DFT results

With r2SCAN+rVV10 with HSE06 band edges, we obtain for the Li(110)/Si3N4(0001) (α-silicon nitride type) interface a φBn of 3.03 eV.
With r2SCAN+rVV10, we obtain for the Pd(001)/C(111) (diamond type) interface (remark: this method failed its lab check) an interface separation energy of 2.22 J/m2, an interfacial work of adhesion (bounded above by 2γ of the metal) of 2.22 J/m2 and a contact angle (CA) of 87 °. Experiment gives Pd on C (graphite) a work of adhesion of 2.5 J/m² (1833 K, liquid metal, contact angle).
With DFT-r2SCAN, we obtain for YRh5 on Si(111) an areal energy density of the interface of -3.22 J/m2.
With DFT-r2SCAN, we obtain for ZrAg on top of H-terminated diamond(100) an areal energy density of the interface of 1.44 J/m2.
With HSE06 with spin–orbit coupling, we obtain for a GaAsP (6.25% P)/AlAsP (87.5% P) heterostructure, strained to GaP0.8125Sb0.1875 (001) a conduction band discontinuity ΔEc (positive if higher in the second layer) of -0.437 eV, a valence band discontinuity ΔEv (positive if higher in the first layer) of 1.015 eV, a calculated band gap Eg of the first layer of 1.455 eV and a calculated band gap Eg of the second layer of 2.032 eV.
With r2SCAN with hybrid band edges, we obtain for amorphous Zn0.9Ti0.1O1.1 on monolayer MoS2 (remark: a learned potential made the glass; this method failed its lab check) a conduction band discontinuity ΔEc (positive if higher in the insulator) of 0.715 eV and a valence band discontinuity ΔEv (positive if higher in the semiconductor) of 0.578 eV.
Calculations on Ag(110) covered by SrF2(110) with r2SCAN+rVV10 (remark: an idealized interface; this method failed its lab check) yield an inverse interface capacitance 1/Ci (ions relaxed) of 1.3 m²/F and a static EOT adder with relaxed ions of 0.4 Å.
With a dielectric-dependent hybrid with spin–orbit coupling, we obtain for a LaGaO3/KTaO3 heterostructure, strained to KTaO3 (001) (remark: this method failed a lab check: barrier for electrons) a conduction band discontinuity ΔEc (positive if higher in the second layer) of -1.746 eV.
With a dielectric-dependent hybrid with spin–orbit coupling, we obtain for a BaTiO3/SrZrO3 heterostructure, strained to SrZrO3 (001) (remark: this method failed a lab check: barrier for electrons) a conduction band discontinuity ΔEc (positive if higher in the second layer) of 1.953 eV.
With r2SCAN+rVV10, we obtain for SiO2(001) (P41212) covered by ferroelectric orthorhombic ZrO2(100) a d_min (film–substrate) of 1.62 Å and an interface dipole Δ of -0.58 eV.
With r2SCAN+rVV10 with HSE06 band edges, we obtain for Zn2PN3(100) contacted by Ti5Te4(110) (remark: this method failed a lab check: a barrier's change between two metals on one substrate) a φBn of 1.92 eV and a φBp of 2.29 eV.
With r2SCAN with HSE06 band edges, we obtain for Ir on top of GaN(0001) (remark: this method failed its lab check) a φBn of 2.00 eV and a φBp of 1.15 eV. Measurements on Ir on GaN find a Schottky barrier for electrons of 1.12 eV.
With r2SCAN+rVV10, we obtain for Pd(110) covered by cubic LaAlO3(110) (distorted by relaxation) (remark: this method missed its lab check) a film's out-of-plane static permittivity of 29.7.
With r2SCAN with HSE06 band edges, we obtain for PtSn2 on top of ZnO(0001) (remark: this method failed its lab check) a φBn of -0.27 eV and a φBp of 2.77 eV.
Calculations on Fm-3m HfC(100) on P4/nmm WO3(001) with r2SCAN+rVV10 with HSE06 band edges (remark: this method failed a lab check: a barrier's change between two metals on one substrate) yield a φBn of -0.37 eV and a φBp of 2.04 eV.
With r2SCAN+rVV10 with HSE06 band edges, we obtain for Fm-3m CdO(100) on P3221 SiO2(01-11) a valence band discontinuity ΔEv (positive if higher in the film) of 1.92 eV and a conduction band discontinuity ΔEc (positive if higher in the film) of -5.07 eV.